DFT results

Cu<sub>3</sub>SbTe<sub>4</sub> (I-42m, #121) / DFT-PBEsol / lowest optical-branch frequency at the BZ center (negative for an imaginary mode): 49.15 1/cm
Fe3Pt4Ni2 (C2/m) / SevenNet-0 (machine-learned potential) / lowest optical-branch frequency at the BZ center (negative for an imaginary mode): 56.96 1/cm
La3AgAl3Ge2 (P-62m) / SevenNet-0 (machine-learned potential) / lowest optical-branch frequency at the BZ center (negative for an imaginary mode): 43.56 1/cm
Fe<sub>5</sub>PtPd<sub>3</sub>Ni (P4mm, #99) / EAM (force field) / lowest optical-branch frequency at the BZ center (negative for an imaginary mode): 49.33 1/cm
BaSbAs (P21/m) / PET-MAD-S 1.6 (machine-learned potential) / lowest optical-branch frequency at the BZ center (negative for an imaginary mode): 46.04 1/cm
Fe<sub>3</sub>Co<sub>2</sub>Ni<sub>3</sub> (P4mm, #99) / DFT-PBEsol / lowest optical-branch frequency at the BZ center (negative for an imaginary mode): 73.65 1/cm
Cd3Hg2S4Se (I-4m2) / DFT-PBEsol / lowest optical-branch frequency at the BZ center (negative for an imaginary mode): 18.37 1/cm
PtPdNi<sub>2</sub> (R-3m, #166) / MACE-MPA-0 (machine-learned potential) / lowest optical-branch frequency at the BZ center (negative for an imaginary mode): 33.71 1/cm
NbAu<sub>4</sub> (I4/mmm, #139) / PET-OMat-S (machine-learned potential) / lowest optical-branch frequency at the BZ center (negative for an imaginary mode): 43.05 1/cm
Ti<sub>4</sub>PtZn (P4/mmm, #123) / DFT-PBEsol / lowest optical-branch frequency at the BZ center (negative for an imaginary mode): 100.8 1/cm
AgIn5 (Cmmm) / MACE-MPA-0 (machine-learned potential) / lowest optical-branch frequency at the BZ center (negative for an imaginary mode): 33.23 1/cm
SiSbSe<sub>3</sub> (R-3, #148) / SevenNet-0+D3(BJ) (machine-learned potential) / lowest optical-branch frequency at the BZ center (negative for an imaginary mode): 32.64 1/cm
Hf<sub>2</sub>TiVN<sub>4</sub> (R-3m, #166) / SevenNet-l3i5 (machine-learned potential) / lowest optical-branch frequency at the BZ center (negative for an imaginary mode): 77.99 1/cm
InAl<sub>4</sub>AsSb<sub>4</sub> (R3m, #160) / DFT-PBEsol / lowest optical-branch frequency at the BZ center (negative for an imaginary mode): 29.75 1/cm
Cu<sub>2</sub>HgGeS<sub>2</sub>Te<sub>2</sub> (Fmm2, #42) / DFT-PBEsol / lowest optical-branch frequency at the BZ center (negative for an imaginary mode): 26.30 1/cm
LiSrZnF6 (P312) / DFT-PBEsol / lowest optical-branch frequency at the BZ center (negative for an imaginary mode): 81.06 1/cm
PtPd2Al (I4/mcm) / DFT-PBEsol / lowest optical-branch frequency at the BZ center (negative for an imaginary mode): 64.10 1/cm
Rh<sub>6</sub>CoPt<sub>2</sub> (C2/m, #12) / DFT-PBEsol / lowest optical-branch frequency at the BZ center (negative for an imaginary mode): 121.3 1/cm
Mo<sub>4</sub>Rh<sub>5</sub>Zn (P4/mmm, #123) / PET-MAD-S 1.6 (machine-learned potential) / lowest optical-branch frequency at the BZ center (negative for an imaginary mode): 57.66 1/cm
Y<sub>2</sub>Mo<sub>2</sub>Ge<sub>2</sub>C (C2/m, #12) / DFT-PBEsol / lowest optical-branch frequency at the BZ center (negative for an imaginary mode): 122.9 1/cm
Ru2RhCoAl4 (R3m) / DFT-PBEsol / lowest optical-branch frequency at the BZ center (negative for an imaginary mode): 146.8 1/cm
ZrTaAg (P4/nmm, #129) / DFT-PBEsol / lowest optical-branch frequency at the BZ center (negative for an imaginary mode): 78.28 1/cm
Sr<sub>3</sub>Pd<sub>2</sub>As<sub>3</sub> (Cmcm, #63) / DFT-PBEsol / lowest optical-branch frequency at the BZ center (negative for an imaginary mode): 45.20 1/cm
CsCuF<sub>3</sub> (I4/mcm, #140) / DFT-PBEsol / lowest optical-branch frequency at the BZ center (negative for an imaginary mode): 64.82 1/cm